Calculated properties

At the r²SCAN level, an In atom (bonded to 6 O; 2.69 Å from the defect) at interstitial H (charge -1; as a hydroxyl; nearest metals In at 2.6 Å, In at 2.7 Å, In at 2.8 Å, In at 2.9 Å and In at 3.1 Å) in amorphous oxide of In and Ga in the atomic ratio 3:1 (remark: such values missed their lab check, which had only other elements; a learned potential made the glass; it may ionize in a larger cell; metals trap two of the electrons, and in HSE06 such forms are almost never as stable as charge +1; the sign means little, as η is near 1) shows a quadrupole coupling C_Q of ¹¹⁵In of -229 MHz and a field-gradient asymmetry η of 0.97.
At the transition-state theory on r2SCAN+rVV10 with rev-vdW-DF2's prefactor level, a lone aluminum adatom on bare cubic-phase TaN(100) with a distorted structure (remark: this method missed its lab check on barriers; the slab's magnetism may be an artefact; a soft, vacancy-free slab, unlike the real crystal) shows a rate per path of hopping in the second easiest direction (25 °C) of 0.060 s⁻¹, a rate per path of hopping in the second easiest direction (100 °C) of 36 s⁻¹, a rate per path of hopping in the second easiest direction (250 °C) of 52000 s⁻¹ and a rate per path of hopping in the second easiest direction (400 °C) of 2.9e+06 s⁻¹.
At the r2SCAN ΔSCF on r2SCAN+rVV10 geometries level, an N atom (in C8H24N4Ta; bonded to 2 C and Ta; one of 3 alike) of reacted Ta(NMe2)5 (split into C8H24N4Ta (on Mo and O) and C2H6N (on Mo)) on Mo(110)-(2×1) with 0.5 ML of O in threefold hollow sites (coverage 0.89 per nm²) (remark: not checked against measurements; other products may be lower; the hole is probably overscreened in this small cell) shows a core-level N 1s binding-energy shift (relative to N bonded to 2 C and Ta in gaseous Ta(NMe2)5, the mean over its unlike such atoms, after adding the adsorbate-free surface's work function) of 0.67 eV and a final-state (screening) part of the N 1s shift (relative to N bonded to 2 C and Ta in gaseous Ta(NMe2)5, the mean over its unlike such atoms, after adding the adsorbate-free surface's work function) of -1.76 eV.
According to r²SCAN, a periodically ordered alloy containing 1 Mn_Al per 8 Al lattice sites in AlN in P6₃mc (wurtzite structure, neutral Al7MnN8 cell of symmetry P3m1, in tension along [0001], other stresses relaxed) has a distance between the Al-N neighbours that the load stretches most (at 12.5% tensile strain) of 2.105 Å, a distance between the Al-N neighbours that the load stretches most (at 15% tensile strain) of 2.196 Å, a distance between the Al-N neighbours that the load stretches most (at 16.2% tensile strain) of 2.285 Å, a distance between the Al-N neighbours that the load stretches most (at 16.7% tensile strain) of 2.350 Å and a distance between the Al-N neighbours that the load stretches most (at 17.5% tensile strain) of 2.458 Å.